{"formula": "AsBiTe3", "sg": "P2_1/m", "case": "N replacing Te", "xc": "the study of a defect (r²SCAN+rVV10, against HSE06's band edges)", "ΔE_f of the defect at midgap under optimal growth conditions for its formation [eV]": 2.46}
{"formula": "Bi3LuO6", "sg": "R-3", "case": "F at an interstitial site", "xc": "the study of a defect (r²SCAN, against HSE06's band edges)", "ΔE_f of the defect at midgap under optimal growth conditions for its formation [eV]": 0.06, "midgap interstitial formation energy E_form relative to the elemental phase [eV]": -3.29}
{"formula": "Sc2In4O9", "sg": "P-3c1", "case": "interstitial Ga", "xc": "the study of a defect (r²SCAN, against HSE06's band edges)", "ΔE_f of the defect at midgap under optimal growth conditions for its formation [eV]": -0.49, "midgap interstitial formation energy E_form relative to the elemental phase [eV]": -1.12}
{"formula": "Sr2GeO4 (strontium orthogermanate)", "sg": "Pna2_1", "case": "Cu at an interstitial site", "xc": "the study of a defect (r²SCAN, against HSE06's band edges)", "ΔE_f of the defect at midgap under optimal growth conditions for its formation [eV]": 1.80, "Cu_i formation energy (E_F at midgap, elemental Cu reference) [eV]": 1.80}